DFT results

Within r²SCAN+rVV10, C<sub>16</sub>H<sub>16</sub>FNO<sub>3</sub> in P2<sub>1</sub> is found to have an electrons per atom (filled shells, N 2p) of 3.6, a band centre from the valence band top (filled shells, N 2p) of -3.70 eV, an electrons per atom (filled shells, F 2p) of 5.3 and a band centre from the valence band top (filled shells, F 2p) of -6.08 eV. Within r²SCAN, Mg<sub>2</sub>PtCu<sub>3</sub> in R-3m is found to have an electrons per atom (filled shells, Pt 5d) of 9.3, a band centre from the Fermi level (filled shells, Pt 5d) of -3.60 eV, an electrons per atom (filled shells, Cu 3d) of 9.8 and a band centre from the Fermi level (filled shells, Cu 3d) of -3.00 eV. Within r²SCAN, Y<sub>2</sub>Ni<sub>2</sub>Si<sub>2</sub>C in C2/m is found to have an electrons per atom (filled shells, Y 4d) of 2.2, an electrons per atom (filled shells, Ni 3d) of 8.8, a band centre from the Fermi level (filled shells, Ni 3d) of -2.77 eV, an electrons per atom (filled shells, Si 3p) of 3.0, a band centre from the Fermi level (filled shells, Si 3p) of -3.36 eV and an electrons per atom (filled shells, C 2p) of 3.3. Within r²SCAN, PdAg<sub>6</sub>Au<sub>5</sub> in C2/m is found to have an electrons per atom (filled shells, Pd 4d) of 9.5, a band centre from the Fermi level (filled shells, Pd 4d) of -2.25 eV, an electrons per atom (filled shells, Ag 4d) of 9.9, a band centre from the Fermi level (filled shells, Ag 4d) of -4.69 eV, an electrons per atom (filled shells, Au 5d) of 9.8 and a band centre from the Fermi level (filled shells, Au 5d) of -4.31 eV.